First-principles data

r²SCAN+rVV10 run on ZnCd2Te2Se [Cc] finished: mass density = 5.75 g/cm3, formation energy with respect to competing phases = 37 meV per atom, cohesive energy of the solid = 2.59 eV atom⁻¹
DFT-r2SCAN run on InMg2CuSe4 [I-42m] finished: mass density = 4.43 g/cm3, formation energy with respect to competing phases = 20 meV per atom, cohesive energy of the solid = 3.47 eV atom⁻¹
r²SCANh run on La7InAl7ZrO24 [Cm] finished: mass density = 6.50 g/cm3, formation energy with respect to competing phases = 113 meV per atom
r²SCAN+rVV10 run on Cu2InBS4 [I-4] finished: mass density = 4.58 g/cm3, formation energy with respect to competing phases = 26 meV per atom, cohesive energy of the solid = 4.21 eV atom⁻¹
DFT-r2SCAN run on ZnCu2SiTe2S2 [C2] finished: mass density = 5.13 g/cm3, formation energy with respect to competing phases = 54 meV per atom, cohesive energy of the solid = 3.45 eV atom⁻¹
r²SCAN+rVV10 run on TlHo3C [Pm-3m] finished: mass density = 10.40 g/cm3, formation energy with respect to competing phases = -152 meV per atom, total DOS at the Fermi energy = 0.06 per eV per atom
r²SCAN+rVV10 run on W7Ta [Im-3m] finished: mass density = 19.04 g/cm3, formation energy with respect to competing phases = 1 meV per atom, cohesive energy of the solid = 8.45 eV atom⁻¹, total DOS at the Fermi energy = 0.36 per eV per atom
DFT-r2SCAN run on BiSm2O2 [I4/mmm] finished: mass density = 8.37 g/cm3, formation energy with respect to competing phases = -88 meV per atom, total DOS at the Fermi energy = 0.13 per eV per atom
DFT-r2SCAN run on La3O3Se [R-3] finished: mass density = 5.88 g/cm3, formation energy with respect to competing phases = 24 meV per atom, cohesive energy of the solid = 6.54 eV atom⁻¹
DFT-r2SCAN run on ZnHfN2 [P3m1] finished: mass density = 9.37 g/cm3, formation energy with respect to competing phases = -69 meV per atom, cohesive energy of the solid = 5.53 eV atom⁻¹
DFT-r2SCAN run on Zr3GeO8 [I-42m] finished: mass density = 5.96 g/cm3, formation energy with respect to competing phases = 2 meV per atom, cohesive energy of the solid = 6.89 eV atom⁻¹
DFT-r2SCAN run on Zr2GeTe [R3m] finished: mass density = 7.01 g/cm3, formation energy with respect to competing phases = 24 meV per atom, cohesive energy of the solid = 5.35 eV atom⁻¹, total DOS at the Fermi energy = 0.10 per eV per atom
DFT-r2SCAN run on Al3Fe14Dy2 [R3m] finished: mass density = 7.35 g/cm3, formation energy with respect to competing phases = 20 meV per atom, total DOS at the Fermi energy = 0.57 per eV per atom
DFT-r2SCAN run on Nb4TaSb4 [I4/m] finished: mass density = 8.98 g/cm3, formation energy with respect to competing phases = -19 meV per atom, cohesive energy of the solid = 5.23 eV atom⁻¹, total DOS at the Fermi energy = 0.43 per eV per atom
DFT-r2SCAN run on In2Hg3S6 [R3] finished: mass density = 5.85 g/cm3, formation energy with respect to competing phases = 50 meV per atom, cohesive energy of the solid = 2.61 eV atom⁻¹
DFT-r2SCAN run on Zn3La3Si2 [Cmcm] finished: mass density = 5.78 g/cm3, formation energy with respect to competing phases = 41 meV per atom, cohesive energy of the solid = 3.79 eV atom⁻¹, total DOS at the Fermi energy = 0.52 per eV per atom